Compound, Symmetry, System, Functional, Remark, A_iso(¹¹⁵In) [MHz], "Axial component of the ¹¹⁵In hyperfine tensor, (A∥ − a_iso)/2 [MHz]"
bixbyite In2O3, Ia-3, "Ir on In's site, charge +3, spin 3/2, on the In site with 6 O at a mean 2.18 Å, about S6 symmetry, nucleus: In with 6 O at 2.09 to 2.38 Å, 3.4 Å from the atom with the most spin, mean of 6 alike", DD-PBE0 on HSE06 geometries, the isotropic part lacks core polarization, -1.51, 2.86